First-principles data

[r2SCAN+rVV10] α-cristobalite SiO2(101) with 4.9 single silanols per nm², reaction O-SiH(NMe2)2* + NH2 → O-Si(NMe2)2* + NH3 (hydrogen abstraction by a radical; following O-H* + SiH(NMe2)3 → O-SiH(NMe2)2* + HNMe2; the grafted Si is bonded to one O of the surface), 1.63 nm² cell (remark: not checked against measurements): overall reaction energy ΔE (isolated reactants → isolated products) = -0.68 eV, energy of reaction with all products still adsorbed, relative to the isolated reactants = -1.26 eV, volatile by-product desorption energy = 0.59 eV
[r2SCAN+rVV10//rev-vdW-DF2] reaction Mo((CH3)3CN)(N(CH3)2)2* → Mo(N(CH3)2)2* + (CH3)3CN* on Mo(110) (remark: this method puts whole depositions too far uphill): reaction energy with each species adsorbed separately = -1.08 eV
[RPBE//r2SCAN+rVV10] Ru(0001) with 1.0 Cl per nm² on its terrace, etch step *RuCl2 + *Cl → RuCl3(g) (the Ru is an adatom, and takes Cl from the terrace), 1.01 nm² cell (remark: not checked against measurements): reaction energy to the adsorbed product in its lowest form found = 0.87 eV
[rev-vdW-DF2] step in which adsorbed AlH(CH3)2 and adsorbed ScBr3 react to give adsorbed AlH(CH3)2Br and adsorbed ScBr2 on Al/Sc-terminated Al3Sc(111) (remark: this method puts whole depositions too far uphill): reaction energy with each species adsorbed separately = 0.85 eV
[HSE06-D3(BJ)//r2SCAN+rVV10] hydroxylated α-Al2O3(0001) with 15.3 bridging OH/nm², reaction O-H* + O-Hf(OH)3* → (O)2Hf(OH)2* + H2O (condensation; following O-H* + HfCl4 → O-HfCl3* + HCl and then O-HfCl3* + H2O → O-HfCl2(OH)* + HCl and then O-HfCl2(OH)* + H2O → O-HfCl(OH)2* + HCl and then O-HfCl(OH)2* + H2O → O-Hf(OH)3* + HCl; the grafted Hf is bonded to one O and two OH of the surface), cell cross-section 1.37 nm² parallel to the surface (remark: not checked against measurements): energy of reaction to the separated products = 1.62 eV, reaction energy to separated products at the most favourable site found = 1.43 eV, reaction energy to the adsorbed products, before desorption = 0.29 eV, energy of desorption of the gaseous product = 1.33 eV
[optB88-vdW//r2SCAN+rVV10] clean tungsten (110) surface, reaction [C5H4N]* + MoF6 → F* + [C5H4N]MoF5* at a full inhibitor layer of pyridine (bound by pyridine → C5H4N* + ½ H2; 4.7 per nm²), cell footprint 1.48 nm² (remark: not checked against measurements): ΔE, separated reactants → adsorbed products = -1.03 eV
[rev-vdW-DF2//r2SCAN+rVV10] bare TiN(100), reaction [C2H6N]* + Mo(C6H6)2 → [C2H6N]Mo(C6H6)* + C6H6 at a full inhibitor layer of bis(dimethylamino)dimethylsilane (bound by SiMe2(NMe2)2 → SiC4H12N* + C2H6N*; 1.1 per nm²), less one molecule per cell,, 1.78 nm² cell (remark: not checked against measurements; a structure isn't fully relaxed; its electronic state is in doubt): ΔE, separated reactants → adsorbed products = -1.03 eV, overall reaction energy, separated reactants to separated products = -0.59 eV